formula & symmetry & method & volume-specific absorption cross-section σ$_{abs}$/V of a small sphere in H₂O (400–700 nm) [μm²/μm³] & volume-specific absorption cross-section σ$_{abs}$/V of a small sphere in H₂O (700–1350 nm) [μm²/μm³] \\
\hline
Sc$_2$MgRuC & P4/mmm & r2SCAN & 17 & 3.9 \\
V$_2$Zn$_3$ & I4/mmm & r2SCAN & 8.7 & 4.4 \\